Calculated properties

compound, symmetry, case, expt., method, remark, result
MnCd, Pm-3m, (100) surface, -, r²SCAN, -, surface energy 1.20 J/m2
quadruple perovskite Mn4Cu3BiO12, -, -, -, r²SCAN, -, formation energy -1.56 eV/atom
BaY2(SeO3)4, P-1, -, -, r2SCANh, -, volume 17.5 Å³/atom
Al2InP3, Cc, -, -, a fit to the RPA's screening (on r2SCAN's bands), -, inverse range of the screening 1.20 Å⁻¹
B2 AlNi, -, "wavelength: 555, thickness: 200", -, PBEsol, -, yellowness b* -14; chroma C* 15; share of sunlight that a flat surface absorbs 38 %; transmittance of daylight through a film 200 nm thick 0.00 %; width of the hyperbolic range of photon energy 0.00 eV; contrast of the reflectance between polarisations at 555 nm 0 points
LiBC, P6_3/mmc, -, -, r2SCAN+rVV10, -, lattice thermal conductivity along a at 300 K by the Boltzmann equation in r2SCAN 133.19 W/(m K); lattice thermal conductivity along b at 300 K by the Boltzmann equation in r2SCAN 133.19 W/(m K); lattice thermal conductivity along c at 300 K by the Boltzmann equation in r2SCAN 28.08 W/(m K); free path beyond which half of the heat is carried at 300 K by the Boltzmann equation in r2SCAN 44.1 nm; mean lattice thermal conductivity with one isotope of each element at 300 K by the Boltzmann equation in r2SCAN 111.82 W/(m K); share of the heat-carrying phonons' scattering that is by four-phonon collisions at 300 K by the Boltzmann equation in r2SCAN 10.3 %
SrBe2N2, I4/mcm, -, -, "r2SCAN, quasi-harmonic to first order", -, mean linear thermal expansion at 300 K by r2SCAN 9.7 10⁻⁶/K; mean linear thermal expansion from 300 to 1000 K by r2SCAN 11.6 10⁻⁶/K; mean Grüneisen parameter at 300 K by r2SCAN 1.27; thermal pressure coefficient at 300 K by r2SCAN 2.76 MPa/K
hexacelsian (Al2BaSi2O8), P-3, -, "Al2BaSi2O8 (celsian, C2/c): density 3.37 g/cm³ (given as specific gravity)", r²SCAN, -, density 3.28 g/cm³; energy above competing phases -46 meV/atom; cohesive energy 6.45 eV/atom
layered hexagonal MoMgN2, -, -, -, r2SCAN+rVV10, -, density 6.42 g/cm³; energy above competing phases -239 meV/atom; cohesive energy 5.48 eV/atom
CdSr2Br6, P-3, -, -, r2SCAN+rVV10, -, density 4.94 g/cm³; energy above competing phases 38 meV/atom; cohesive energy 3.49 eV/atom
La2Rh2Zn, C2/c, -, -, r2SCAN+rVV10, -, bulk modulus 90 GPa
SnMgP2, I-42d, -, -, DD-RSH-CAM with spin-orbit coupling, -, calculated band gap 2.29 eV
ScRu2, P63/mmc, -, -, isotropic Eliashberg theory in r2SCAN, -, "superconducting temperature by isotropic Eliashberg theory in r2SCAN, with any correction for spin-orbit coupling 8.1 K"
AlInSb2, P-4m2, -, -, G0W0 with spin-orbit coupling, -, calculated band gap 1.17 eV
InBaAs, Pnma, (101) surface plane, -, r2SCAN+rVV10, -, work function 2.62 eV
Mn4BiHoCa2O12, Pm, -, -, r²SCAN, 4f moments left out, net magnetic moment 0.70 μB/atom